Calculated properties

GGA-PBEsol gives Ga₂Hf₂W (1 0 0) in P4/mbm (10.3-Å-thick slab) a vacuum work function of 4.14 eV.
TM gives neutral V_Au in Au₂MgY in P4/mmm (simulation box of 32 atoms) a mean density of states in a window of roughly ±0.4 eV centred on EF of 0.547 states/eV per atom.
r2SCAN+rVV10 gives In_Sn (next to 2 Ge and 2 Sn) in Ge₃Sn₂ in C2 (site fraction 1/12) (remark: doubtful: it includes the strain energy of another functional's geometry) an energy of substitution of 0.31 eV.
HSE predicts that the (11-20) surface of Ta3TiC4 in R-3m (7.8 Å film) has a vacuum work function of 3.92 eV.
r²SCAN predicts that SeSr₆Te₅ (0 1 0) in C2/m (20.8-Å-thick slab) has an ionization potential of 4.41 eV.
HISS predicts that HfTiGe in P4/nmm has a mean density of states in a window of roughly ±0.4 eV centred on EF of 0.542 states/eV per atom.
MS-B86bl gives a neutral In-on-Pd antisite in Pd3In in P63/mmc (24-atom cell) a mean density of states in a window of roughly ±0.4 eV centred on EF of 0.495 states/eV per atom.
MACE-MPA-0 (machine-learned potential) gives Se_As (site 5 of 8) in Al₄As₈Ga₃In in Cm (site fraction 1/24) an energy of substitution of -0.17 eV.